When ZrPtNi2Si4 (space group Pm) is calculated with PET-OMat-S (machine-learned potential), the formation energy per atom is -0.50 eV/atom.
When SrZrO3 (Pnma) is measured, the formation enthalpy is -1767.3 kJ/mol (298 K). We ran MS2 on cubic SrZrO3 (space group Pm-3m) (remark: doubtful: it includes the strain energy of another functional's geometry) and found that its formation energy per atom is -3.45 eV/atom.
When Ba2ZrNbO6 (space group P4/mmm) (initial space group P4mm) is calculated with GGA-PBE, the formation energy per atom is -3.05 eV/atom.
When RbKO (space group P4/nmm) is calculated with revPBE+D3(BJ), the formation energy per atom is -0.97 eV/atom.
We ran SevenNet-0 (machine-learned potential) on W2MoGeSi5 (space group Cm) and found that its formation energy per atom is -0.40 eV/atom.
When NbSeTe (space group P63mc) is calculated with LDA (remark: doubtful: it includes the strain energy of another functional's geometry), the formation energy per atom is -0.63 eV/atom.
We ran GGA-PBE on VTaO4 (space group R-3m) and found that its formation energy per atom is -2.40 eV/atom.
When ordered Sn0.5Ge0.5Bi2S4 (space group C2/m) is calculated with rev-vdW-DF2, the formation energy per atom is -0.46 eV/atom.
When ZrTi2TaSi8 (space group C222) is calculated with r2SCAN+rVV10 (remark: doubtful: it includes the strain energy of another functional's geometry), the formation energy per atom is -0.51 eV/atom.
We ran GGA-PBE on NbVTi2Si4 (space group Pmmm) (remark: doubtful: it includes the strain energy of another functional's geometry) and found that its formation energy per atom is -0.42 eV/atom.
When LaPt2GeSi (space group Pmm2) is calculated with BLYP (remark: doubtful: it includes the strain energy of another functional's geometry), the formation energy per atom is -0.88 eV/atom.
We ran LDA on Al6N5P (space group Cm) (remark: doubtful: it includes the strain energy of another functional's geometry) and found that its formation energy per atom is -1.35 eV/atom.
When TeMo3O12 (space group Pm) is calculated with GGA-PBE (remark: doubtful: it includes the strain energy of another functional's geometry), the formation energy per atom is -1.45 eV/atom.
When Nb6AlAs (space group Pm-3) is calculated with LAK, the formation energy per atom is -0.32 eV/atom.
We ran rSCAN on PbAl2ZrO6 (space group I-42m) and found that its formation energy per atom is -2.81 eV/atom.
When HfTaSi (space group Pnma) is calculated with GGA-PBEsol, the formation energy per atom is -0.74 eV/atom.
We ran PET-MAD-S 1.6 (machine-learned potential) on ZnPb4SSe4 (space group I4mm) (remark: doubtful: it includes the strain energy of another functional's geometry) and found that its formation energy per atom is -0.61 eV/atom.
When ZrSi2N4 (space group Pm) is calculated with LDA (remark: doubtful: it includes the strain energy of another functional's geometry), the formation energy per atom is -1.53 eV/atom.
We ran GGA-PBE on Lu3ZrTe4 (space group Pm-3m) and found that its formation energy per atom is -0.90 eV/atom.
We ran GGA-PBE on Hf3Si3N8 (space group R-3m) and found that its formation energy per atom is -1.02 eV/atom.
When NaBiZrTiO6 (space group Cm) is calculated with GGA-PBEsol (remark: doubtful: it includes the strain energy of another functional's geometry), the formation energy per atom is -2.47 eV/atom.
We ran GGA-PBEsol on LiCdPtSn (space group F-43m) and found that its formation energy per atom is -0.50 eV/atom.
When CsMnH3 (space group Pm-3m) is calculated with SevenNet-0 (machine-learned potential), the formation energy per atom is 0.08 eV/atom.
We ran rSCAN on Ga4HfGeSi2O14 (space group Cm) (remark: doubtful: it includes the strain energy of another functional's geometry) and found that its formation energy per atom is -2.52 eV/atom.